Crystal & Space group & System & Method & Average volume per atom [Å³/atom] \\
\hline
ordered Zr₀.₅Ti₀.₅Al₃ & I4mm, tetragonal & 1/1 superlattice & PET-OMat-S (machine-learned potential) & 16.6 \\